Task: estimate the HSE03 result for K2As2SnS6 (space group No. 147) (+1.5% [11-20] uniaxial strain, lateral dimensions fixed).
Answer: theoretical smallest valence-to-conduction band gap at the same k-point 2.201 eV

Q: What does HSE06@PBE give for α-WO3 (space group No. 129) (+3% [110] uniaxial strain, lateral dimensions fixed)?
A: The theoretical smallest valence-to-conduction band gap at the same k-point is 2.154 eV.
Measurements on unstrained WO3 (P21/c) find a smallest direct gap of 3.5 eV (direct optical gap, photoelectrochemical).

Q: What does GW (G₀W₀@PBE) give for Ge2As2Te5 (space group No. 164)?
A: The theoretical smallest valence-to-conduction band gap at the same k-point is 0.472 eV.

Task: estimate the revTPSS result for Mg2SSe (space group R-3m).
Answer: theoretical smallest valence-to-conduction band gap at the same k-point 2.997 eV

Task: estimate the GLLB-SC result for α-NaS (space group No. 189) (ε_biax = +1.6% in the (0001) plane).
Answer: theoretical smallest valence-to-conduction band gap at the same k-point 3.004 eV

Task: estimate the BLYP result for Mg3S2Se (space group No. 156).
Answer: theoretical smallest valence-to-conduction band gap at the same k-point 3.062 eV

Task: estimate the PBE0@PBE result for calcite CaCO3 (space group No. 167).
Answer: theoretical smallest valence-to-conduction band gap at the same k-point 8.141 eV

Q: What does HSE06@PBE give for Cd4Zn2Se3Te3 (space group No. 8) (ε_[010] = -3.6%, uniaxial)?
A: The theoretical smallest valence-to-conduction band gap at the same k-point is 1.000 eV.

Task: estimate the hybrid DFT (HSE06) result for a 2D form of ZrSeTe.
Answer: theoretical smallest valence-to-conduction band gap at the same k-point 1.472 eV

Task: estimate the rev-vdW-DF2 result for SnGeO4 (space group No. 65) (P = 7.5 GPa).
Answer: theoretical smallest valence-to-conduction band gap at the same k-point 0.764 eV

Task: estimate the hybrid DFT (HSE06) result for Zn2SeTe (space group No. 156) (ε_biax = -0.5% in the (11-20) plane).
Answer: theoretical smallest valence-to-conduction band gap at the same k-point 1.274 eV
As measured, unstrained ZnSe0.5Te0.5 (alloy, F-43m) has a band gap of 2.12 eV.

Q: What does HSEsol give for CuPt-ordered InGaAs2 (space group R3m)?
A: The theoretical smallest valence-to-conduction band gap at the same k-point is 0.390 eV.
In experiments on Ga0.5In0.5As (alloy, F-43m), the band gap is 0.81 eV.

Task: estimate the optB88-vdW result for ScSbSeTe2 (space group No. 160).
Answer: theoretical smallest valence-to-conduction band gap at the same k-point 0.402 eV

Q: What does HSE06@PBE give for Sr2HfSnO6 (space group No. 87) (ε_[110] = -1%, uniaxial)?
A: The theoretical smallest valence-to-conduction band gap at the same k-point is 6.423 eV.

Q: What does DFT-PBEsol give for LiNbO3 (space group No. 12)?
A: The theoretical smallest valence-to-conduction band gap at the same k-point is 3.537 eV.
Measurements on LiNbO3 (R3c) find a smallest direct gap of 4.3 eV (single crystal, 298 K, direct transition).

Q: What does LAK give for Ba2SrZr2Nb2O12 (space group R-3m)?
A: The theoretical smallest valence-to-conduction band gap at the same k-point is 2.772 eV.